Simulation summary

Calculations on the point defect Na_Li in Li2NbVSe4 (lithium niobium vanadium selenide) in P-6m2 (on 1 of 8 sublattice sites) with HSE06 hybrid DFT yield an energy of substitution of 0.55 eV. With r²SCAN+rVV10, we obtain for Ge substituting for P in BaSrAg2P2 in P-3m1 (1 in 8) (remark: doubtful) a total magnetic moment per cell of 0.467 μ_B and a highest spin magnetic moment among all atomic sites of 0.081 μ_B. With r2SCAN meta-GGA, we obtain for Rb2SrZn2Se2S2 in Cm a cell volume per atom of 28.2 Å3/atom. With SevenNet-0 (machine-learned potential), we obtain for the neutral point defect Ag_Al in Ag-Ga-Al compound Ag6GaAl in P4/mmm (32-atom host supercell, chemical potentials taken from the elemental phases) a formation energy of 0.28 eV. With r2SCAN meta-GGA, we obtain for the Sc-Ni-Ga compound ScNiGa4 in P21/m a cell length a of 3.957 Å, a unit-cell parameter b of 6.535 Å and a unit cell dimension c of 7.575 Å. Calculations on Ca2Pb3As3O12Cl in P63/m with HSE06 hybrid DFT yield a formation enthalpy of -1.78 eV per atom. With DFT (PBEsol), we obtain for HfRu2Si2 in I4/mmm (remark: without LO-TO splitting) a top zone-centre optical mode of 522 cm⁻¹. With PET-OMAD-S (machine-learned potential), we obtain for a neutral In vacancy (site 2 of 2) in Au12CuIn3 in Amm2 (32-atom cell, from the pure elements) a formation energy of 1.16 eV. With DFT (PBEsol), we obtain for the point defect Cr_Mo (8-fold site) in Ti-Mo compound Ti2Mo3 in R-3m (on 1 of 21 sublattice sites) a density of states within about 0.4 eV of the Fermi energy of 1.025 states/eV per atom. Calculations on the (11-20) surface of SrCaNF in R3m (7.2 Å film) with HSE06 hybrid DFT yield an E_vac − E_VBM of 2.89 eV. Calculations on Pd8Zn2P in P4/mmm with r²SCAN+D3(BJ)-ATM yield a density of states within about 0.4 eV of the Fermi energy of 0.625 states/eV per atom. With HSE06 hybrid DFT, we obtain for the neutral point defect Te_Ag in AgAlSiTe4 in I-4 (supercell size: 35 atoms) a computed maximum bandgap in the neighbourhood of the Fermi energy of 0.825 eV, a computed energy separation between the highest filled and lowest empty states of 0.825 eV, a total magnetic moment per cell of 1 μ_B and a highest spin magnetic moment among all atomic sites of 0.358 μ_B. Calculations on the Ta-Mn-Ru-Ga compound TaMnRuGa in F-43m with OFR2 (remark: doubtful: it includes the strain energy of another functional's geometry) yield a formation enthalpy of -0.34 eV per atom. Calculations on a (100) slab of Fe-Co compound Fe7Co in I4/mmm (d_slab = 9.9 Å) with HSE06 hybrid DFT yield a magnetic moment of 2.77 μB/atom. With HSE06 hybrid DFT, we obtain for GaAl6As6Sb in Cm a computed maximum bandgap in the neighbourhood of the Fermi energy of 1.655 eV and a computed energy separation between the highest filled and lowest empty states of 1.655 eV. Calculations on a (110) slab of Ca-La-Ni compound CaLa2Ni2 in Cmmm (d_slab = 12.1 Å) with vdW-DF-cx (remark: doubtful: it includes the strain energy of another functional's geometry) yield a surface formation energy of 1.04 J/m^2. With DFT (PBEsol), we obtain for the (0001) surface of Fe6ZrGe4 in R-3m (19.7 Å film) (remark: not the ground state) a magnetic moment of 1.01 μB/atom. With HSE06 hybrid DFT, we obtain for a (100) thin film of Sr-Pd-In-Sn compound SrPd2InSn (slab thickness of about 9 Å, indexed in the ordered cell, Sn atoms nearest the surface replaced with Si) a density of states within about 0.2 eV of the Fermi energy of 0.450 states/eV per atom. With HSE06 hybrid DFT, we obtain for the point defect Bi_Se (site 4 of 6) in Sn2Ge2Se3Te in Pm (on 1 of 12 sublattice sites) a computed maximum bandgap in the neighbourhood of the Fermi energy of 0.812 eV and a computed energy separation between the highest filled and lowest empty states of 0.000 eV. With r2SCAN meta-GGA, we obtain for V3MoO6 in R3 (remark: doubtful) a density of states within about 0.4 eV of the Fermi energy of 0.452 states/eV per atom, a spin polarisation of the electronic states near the Fermi level of 74.30 % and a highest spin magnetic moment among all atomic sites of 1.565 μ_B. Calculations on the Mn-Fe-Pt-Ni compound MnFe2Pt4Ni4 in Immm with PBEsol+DMFT yield a largest persistent d-electron local moment in the paramagnet of 3.753 μ_B and a highest instantaneous on-site magnetic moment of the d electrons of 3.887 μ_B. Calculations on Ni6AuZn5 in P2/m with DFT (PBEsol) yield a formation enthalpy of -0.22 eV per atom. Calculations on D019 Ti3Sn in P63/mmc with r²SCAN-L yield a density of states within about 0.2 eV of the Fermi energy of 1.101 states/eV per atom. Calculations on the (100) surface of Pd5Ag7 in C2/m (12.9 Å film) with optPBE-vdW (remark: doubtful: it includes the strain energy of another functional's geometry) yield a surface formation energy of 1.21 J/m^2. With DFT (PBEsol), we obtain for the point defect Re_Sc in zircon-type scandium vanadate in I41/amd (on 1 of 6 sublattice sites) (remark: doubtful: the moment doesn't fit the electron count, so bands are partly filled on this k-mesh) a total magnetic moment per cell of 0.667 μ_B and a highest spin magnetic moment among all atomic sites of 0.297 μ_B. Calculations on the (0001) surface of Mg3Au2Ag2 in R-3m (20.1 Å film) with DFT (PBEsol) (remark: doubtful) yield a density of states within about 0.2 eV of the Fermi energy of 0.262 states/eV per atom. With r2SCAN meta-GGA, we obtain for the (001) surface of SrPtH4 in Immm (14.0 Å film) a computed Eg^dir of 2.255 eV. Calculations on the Fe-Pt-Ni compound Fe5Pt2Ni5 in C2/m with r2SCAN meta-GGA yield a magnetic moment of 1.59 μB/atom. With HSE06 hybrid DFT, we obtain for andalusite-type Al2GeO5 an energy at which optical absorption first reaches 10 per micrometre of 7.152 eV, a 589 nm reflectivity of 5.864 %, a n(589 nm) of 1.639, an extinction coefficient at 589 nm of 0.000, a n(193 nm) of 1.863 and an extinction coefficient at 193 nm of 0.044. With optB86b-vdW, we obtain for the Sc-Ni-Ga compound Sc3Ni2Ga in P4/mmm a density of states within about 0.2 eV of the Fermi energy of 0.671 states/eV per atom. Calculations on NbSnS2Se2 in C2/m with SCAN+rVV10 yield a cell volume per atom of 23.7 Å3/atom. Calculations on a (10-10) slab of Mg-Mn-Ga compound Mg6MnGa2 in P-62m (d_slab = 13.9 Å) with DFT (PBEsol) (remark: not the ground state) yield a surface formation energy of 0.82 J/m^2.